{"compound": "MnFe₄Pt₁₅", "space_group": "P4/mmm", "method": "PET-OMat-S (machine-learned potential)", "VRH shear modulus G [GPa]": 79.39, "aggregate Young's modulus Y (VRH) [GPa]": 210.4, "C11 [GPa]": 271.3, "C12 [GPa]": 166.2, "C13 [GPa]": 165.3, "C33 [GPa]": 270.9}
{"compound": "Tl₂MnSiTe₄", "space_group": "I4̄2m", "method": "DFT (r2SCAN)", "VRH shear modulus G [GPa]": 11.73, "aggregate Young's modulus Y (VRH) [GPa]": 30.30, "maximum local spin moment [Bohr magnetons]": 4.503, "νH": 0.292, "longitudinal acoustic velocity (polycrystalline average) [km/s]": 2.475, "polycrystalline transverse sound velocity [km/s]": 1.342}
{"compound": "IrAgCu₂Al₄", "space_group": "P3m1", "method": "MACE-MPA-0 (machine-learned potential)", "VRH shear modulus G [GPa]": 34.39, "aggregate Young's modulus Y (VRH) [GPa]": 94.39, "C11 [GPa]": 200.0, "C12 [GPa]": 100.3, "C13 [GPa]": 72.65, "C33 [GPa]": 219.9}
{"compound": "CuNi₂In₂", "space_group": "P3̄m1", "method": "MACE-MPA-0 (machine-learned potential)", "VRH shear modulus G [GPa]": 30.75, "aggregate Young's modulus Y (VRH) [GPa]": 83.44, "C11 [GPa]": 133.5, "C12 [GPa]": 84.80, "C13 [GPa]": 66.72, "C33 [GPa]": 169.9}
{"compound": "La6In3PSe2", "space_group": "C2/m", "method": "MACE-MPA-0 (machine-learned potential)", "VRH shear modulus G [GPa]": 20.73, "aggregate Young's modulus Y (VRH) [GPa]": 54.58, "νH": 0.317, "longitudinal acoustic velocity (polycrystalline average) [km/s]": 3.581, "polycrystalline transverse sound velocity [km/s]": 1.855, "Debye temperature from elastic constants [K]": 196.0}
{"compound": "Sc₄GaC₂Pb", "space_group": "P6̄m2", "method": "PET-OMAD-S (machine-learned potential)", "VRH shear modulus G [GPa]": 50.51, "aggregate Young's modulus Y (VRH) [GPa]": 125.5, "C11 [GPa]": 165.5, "C12 [GPa]": 52.85, "C13 [GPa]": 34.47, "C33 [GPa]": 158.6}
{"compound": "HfFeAs", "space_group": "P6̄2m", "method": "PET-OMat-S (machine-learned potential)", "remark": "not the ground state", "VRH shear modulus G [GPa]": 66.28, "aggregate Young's modulus Y (VRH) [GPa]": 174.2, "C11 [GPa]": 235.8, "C12 [GPa]": 125.1, "C13 [GPa]": 125.2, "C33 [GPa]": 193.1}
{"compound": "VCoGe", "space_group": "F-43m", "method": "DFT (PBEsol)", "VRH shear modulus G [GPa]": 95.56, "aggregate Young's modulus Y (VRH) [GPa]": 246.6, "energy relative to the P4/nmm phase [meV/atom]": -352.4, "νH": 0.290, "longitudinal acoustic velocity (polycrystalline average) [km/s]": 6.565}
{"compound": "GaAl₄P₄As", "space_group": "I4̄", "method": "GFN1-xTB (tight binding)", "VRH shear modulus G [GPa]": 36.44, "aggregate Young's modulus Y (VRH) [GPa]": 92.99, "C11 [GPa]": 110.0, "C12 [GPa]": 44.45, "C13 [GPa]": 52.95, "C33 [GPa]": 102.2}
{"compound": "SrPbGe₂O₆", "space_group": "Fm3̄m", "method": "DFT (r2SCAN)", "VRH shear modulus G [GPa]": 127.7, "aggregate Young's modulus Y (VRH) [GPa]": 313.8, "C11 [GPa]": 315.6, "C12 [GPa]": 131.7, "C44 [GPa]": 159.0}
{"compound": "KBaAs", "space_group": "P6̄2m", "method": "DFT (PBEsol)", "VRH shear modulus G [GPa]": 14.38, "aggregate Young's modulus Y (VRH) [GPa]": 36.73, "C11 [GPa]": 44.75, "C12 [GPa]": 20.95, "C13 [GPa]": 15.63}
{"compound": "TiWCo₉Cu", "space_group": "R3m", "method": "EAM (force field)", "VRH shear modulus G [GPa]": 24.29, "aggregate Young's modulus Y (VRH) [GPa]": 69.45, "C11 [GPa]": 200.6, "C12 [GPa]": 188.5, "C13 [GPa]": 100.5, "C33 [GPa]": 299.6}